First-principles data

Task: estimate the DD-RSH-CAM result for a niobium substitutional on silicon (Nb_Si) (site 2 of 4) in SiO2 (P1) (12.5% Nb) (remark: doubtful: differences from other cells or methods may come from unequal k-meshes, smearings or other settings).
Answer: largest atomic spin magnetic moment 0.514 μB

Task: estimate the hybrid DFT (HSE06) result for a manganese substitutional on nickel (Mn_Ni) (next to 6 Te) in Ni2SbTe3 (P-3m1) (1 in 12) (remark: doubtful: the cells may be in different spin or electronic states, so their differences needn't come from the stated change).
Answer: energy of substitution -0.46 eV

Q: What does DFT (LDA) give for a neutral silicon-site vacancy (V_Si) (site 2 of 7) in Sn4GeSi7 (Cm) (36-atom cell)?
A: The DOS within ~0.4 eV of E_F is 0.175 states/eV per atom.

Q: What does hybrid DFT (HSE06) give for Sc3Se (I-4) (remark: doubtful: it includes the strain energy of another functional's geometry)?
A: The formation energy per atom is -0.81 eV atom⁻¹.

Task: estimate the optB88-vdW result for AgHg2BSe4 (I-4).
Answer: volume 25.1 Å³/atom

Task: estimate the MS-PBEl result for the Pd6SnSb2(10-10) surface (P-62m) (6.4 Å film) (remark: doubtful: it includes the strain energy of another functional's geometry).
Answer: surface energy γ 1.08 J/m^2

Task: estimate the DFT (LDA) result for Bi substituting for Ge in orthorhombic CuGeO3 (Pmma) (12.5% Bi) (remark: not the ground state; doubtful).
Answer: total magnetic moment per cell 0.001 μB and largest atomic spin magnetic moment 0.001 μB

Q: What does DFT (r2SCAN) give for the Ti3PdAl2(100) surface (Cmmm) (7.6 Å film)?
A: The average distance from each atom to its closest neighbor is 2.668 Å, the vertical distance between the film's topmost and bottommost nuclei is 5.740 Å and the min. internuclear distance is 2.564 Å.

Q: What does vdW-DF3-opt1 give for AuCuSi (F-43m)?
A: The C44 is 33.20 GPa, the isotropic Poisson ratio (VRH) is 0.402, the polycrystalline longitudinal sound velocity is 4.086 km/s, the polycrystalline transverse sound velocity is 1.655 km/s and the Debye temperature from elastic constants is 222.5 K.

Q: What does r²SCAN+SOC give for an indium substitutional on aluminum (In_Al) in Y2Cu4AlGe3 (P-4m2) (1 in 4)?
A: The DOS within ~0.4 eV of E_F is 0.307 states/eV per atom.

Q: What does DFT (PBEsol) give for AuIn8Bi2 (C2/m)?
A: The lattice parameter a is 17.76 Å, the lattice constant b is 4.844 Å, the unit cell dimension c is 7.202 Å, the theoretical density is 8.466 g/cc, the average distance from each atom to its closest neighbor is 2.940 Å and the angle between the a and c axes of the conventional cell is 103.9 degrees.

Q: What does DFT (LDA) give for the Cs2RbScF6(110) surface (Fm-3m) (6.6 Å film)?
A: The VBM depth below vacuum is 6.85 eV.